Q: What does r2SCAN+rVV10 give for the ordered AlP0.25As0.75(11-20) surface (P3m1) (thickness t = 9.9 Å)?
A: The electron affinity χ is 3.78 eV.

Task: estimate the r2SCAN+D3(BJ) result for Si_Ge in chalcopyrite zinc germanium arsenide (I-42d) (1 in every 10 substituted).
Answer: substitution energy E_sub -0.21 eV

Task: estimate the r2SCAN+D3(BJ) result for Rh_Ta (14-fold site) in Ta2Se (P4/nmm) (1 in every 16 substituted).
Answer: electronic density of states near the Fermi level (within about 0.4 eV) 0.563 states/eV per atom

Q: What does DFT-r2SCAN give for Se_Te in a sheet of tungsten ditelluride (x_Se = 7.14%) (remark: doubtful)?
A: The ionisation energy is 4.91 eV.

Task: estimate the DFT (LDA) result for the AgCu2Al2(100) surface (P4/mbm) (thickness t = 3.6 Å).
Answer: work function φ 4.20 eV

Task: estimate the DFT-HSE06 result for Ni_Au in Pd2Au3In3 (P31m) (1 in every 9 substituted).
Answer: electronic density of states near the Fermi level (within about 0.4 eV) 0.218 states/eV per atom

Task: estimate the DFT-PBEsol result for RbNaHgF6 (P312) (remark: doubtful: the cell's symmetry or starting geometry may have kept it from a lower structure).
Answer: electronic density of states near the Fermi level (within about 0.2 eV) 1.222 states/eV per atom

Task: estimate the DFT (LDA) result for Sc3Zn2In (P4/mmm) (remark: doubtful: it includes the strain energy of another functional's geometry).
Answer: formation energy from the elements -0.44 eV/atom

Q: What does DFT-PBEsol give for H_O in silver metaborate (I-42d) (1 in every 16 substituted)?
A: The substitution energy E_sub is 3.48 eV.

Task: estimate the DFT-r2SCAN result for Si substituting for Al (next to 6 Al, 2 Cu and 6 Ru) in Ru5CuAl6 (C2/m) (1 in 12).
Answer: substitution energy E_sub -0.32 eV

Task: estimate the DFT-HSE06 result for the K2Ni3S4(010) surface (Fddd) (thickness t = 5.0 Å).
Answer: ionisation energy 4.20 eV

Task: estimate the vdW-DF2 result for SrCuCl4 (I4/mcm) (remark: doubtful: so small a gap may close between the k-points).
Answer: absorption edge at α = 10 μm⁻¹ 2.754 eV, reflectance at 589 nm 12.87 %, index of refraction n for 589 nm light 2.005, optical extinction coefficient at a wavelength of 589 nm 0.419, index of refraction n for 193 nm light 2.498 and optical extinction coefficient at a wavelength of 193 nm 0.564

Task: estimate the DFT-HSE06 result for N_C (3-fold site) in ZnC4H4O4 (C2) (1 in every 16 substituted).
Answer: substitution energy E_sub 3.93 eV

Task: estimate the DFT-HSE06 result for Ti substituting for Mo (15-fold site) in Mo4Ni3 (Cmmm) (1 in 16).
Answer: electronic density of states near the Fermi level (within about 0.4 eV) 0.747 states/eV per atom

Task: estimate the r2SCAN+SOC result for the (0001) surface of TaZn3 (P63/mmc) (11.1 Å film).
Answer: electronic density of states near the Fermi level (within about 0.2 eV) 0.524 states/eV per atom

Q: What does DFT-HSE06 give for BaCdCu4O6 (C2/m)?
A: The computed bandgap is 0.00 eV.

Task: estimate the r2SCAN0 result for wurtzite-stannite Cu2HgSiS4.
Answer: computed bandgap 2.58 eV

Q: What does DFT-PBEsol give for SrNi2Si (Pmmn)?
A: The electronic density of states near the Fermi level (within about 0.2 eV) is 0.400 states/eV per atom, the Voigt–Reuss–Hill shear modulus is 32.39 GPa, the polycrystalline Young's modulus (Hill) is 85.25 GPa, the polycrystalline Poisson's ratio ν (Hill average) is 0.316, the polycrystalline longitudinal sound velocity is 4.731 km s⁻¹ and the transverse acoustic velocity v_T in polycrystalline form is 2.454 km s⁻¹.

Task: estimate the DFT-PBEsol result for the GdLuO3(001) surface (Pnma) (thickness t = 11.2 Å).
Answer: highest spin magnetic moment among all atomic sites 6.859 μ_B

Task: estimate the SevenNet-l3i5 (machine-learned potential) result for the (100) surface of UO3 (P212121) (13.0 Å film).
Answer: surface energy 0.59 J/m^2

Task: estimate the r2SCAN+SOC result for neutral C_i in Ag12Zn3Ga (P4/mmm) (supercell size: 32 atoms) (remark: doubtful).
Answer: electronic density of states near the Fermi level (within about 0.4 eV) 0.253 states/eV per atom

Q: What does DFT-PBEsol give for MnCu3Al6 (P3m1) (remark: without LO-TO splitting)?
A: The maximum zone-center phonon frequency (no LO-TO splitting) is 369 cm⁻¹.

Task: estimate the DFT-r2SCAN result for the (100) surface of Pd4AuIn (C2/m) (12.6 Å film).
Answer: work function φ 4.49 eV

Q: What does HISS give for the BaSrPd2P2(11-20) surface (P-3m1) (thickness t = 8.3 Å) (remark: doubtful)?
A: The computed bandgap is 0.25 eV.